Computed values

With r2SCAN with HSE06 band edges, we obtain for interstitial H in marcasite-type FeP2 (space group Pnnm) (in the growth that favours it most) (remark: further charges may be stable) a defect formation energy ΔH$_{D}$,q (q = +1, E$_{F}$ = E$_{V}$) of 0.65 eV.
With r2SCAN with HSE06 band edges, we obtain for interstitial H in Tb2S3 (space group Pnma) (in the growth that favours it most) a defect formation energy ΔH$_{D}$,q (q = +1, E$_{F}$ = E$_{V}$) of 0.09 eV and a defect formation energy ΔH$_{D}$,q (q = -1, E$_{F}$ = E$_{V}$) of 2.39 eV.
Calculations on F on S's site in MgZnSeS (space group P3m1) (in the growth that favours it most) with r2SCAN with HSE06 band edges yield a defect formation energy ΔH$_{D}$,q (q = +1, E$_{F}$ = E$_{V}$) of -0.40 eV and a defect formation energy ΔH$_{D}$,q (q = -1, E$_{F}$ = E$_{V}$) of 4.62 eV.
With r2SCAN with HSE06 band edges, we obtain for antisite palladium on the copper sublattice in BiCuPdSe$_{3}$ (space group P2$_{1}$2$_{1}$2$_{1}$, orthorhombic) (in the growth that favours it most) a defect formation energy ΔH$_{D}$,q (q = +3, E$_{F}$ = E$_{V}$) of 0.72 eV, a defect formation energy ΔH$_{D}$,q (q = +2, E$_{F}$ = E$_{V}$) of 0.82 eV, a defect formation energy ΔH$_{D}$,q (q = +1, E$_{F}$ = E$_{V}$) of 0.38 eV, a defect formation energy ΔH$_{D}$,q (q = 0, E$_{F}$ = E$_{V}$) of 0.82 eV and a defect formation energy ΔH$_{D}$,q (q = -1, E$_{F}$ = E$_{V}$) of 1.42 eV.
With r2SCAN with HSE06 band edges, we obtain for Mg on Be's site in BeSeO3·H2O (space group P212121) (in the growth that favours it most) (remark: further charges may be stable) a defect formation energy ΔH$_{D}$,q (q = 0, E$_{F}$ = E$_{V}$) of 0.71 eV.
With r2SCAN with HSE06 band edges, we obtain for an oxygen self-interstitial in RbZr$_{2}$(PO$_{4}$)$_{3}$ (space group R$\bar{3}$c, rhombohedral) (in the growth that favours it most) a defect formation energy ΔH$_{D}$,q (q = +1, E$_{F}$ = E$_{V}$) of 1.89 eV, a defect formation energy ΔH$_{D}$,q (q = 0, E$_{F}$ = E$_{V}$) of 3.08 eV, a defect formation energy ΔH$_{D}$,q (q = -1, E$_{F}$ = E$_{V}$) of 5.89 eV and a defect formation energy ΔH$_{D}$,q (q = -2, E$_{F}$ = E$_{V}$) of 9.59 eV.
With r2SCAN with HSE06 band edges, we obtain for a fluorine-for-sulfur substitution in CuHg$_{2}$AlS$_{4}$ (space group I$\bar{4}$, tetragonal) (in the growth that favours it most) a defect formation energy ΔH$_{D}$,q (q = +1, E$_{F}$ = E$_{V}$) of 0.35 eV and a defect formation energy ΔH$_{D}$,q (q = -1, E$_{F}$ = E$_{V}$) of 2.44 eV.
Calculations on a lanthanum-for-barium substitution in BaCu$_{2}$GeSe$_{4}$ (space group P3$_{1}$21, trigonal) (in the growth that favours it most) with r2SCAN+rVV10 with HSE06 band edges yield a defect formation energy ΔH$_{D}$,q (q = +1, E$_{F}$ = E$_{V}$) of -0.24 eV and a defect formation energy ΔH$_{D}$,q (q = 0, E$_{F}$ = E$_{V}$) of 1.41 eV.